Simulation summary

Cd2TeSe [P-4m2] / r2SCAN+rVV10 / volume per atom: 31.4 Å^3/atom
BaO [P63/mmc] / r2SCAN meta-GGA / volume per atom: 24.9 Å^3/atom